Calculated properties

ZrSe (P-62m)
functional: HSE06
remark: doubtful: it includes the strain energy of another functional's geometry
formation energy: -1.19 eV atom⁻¹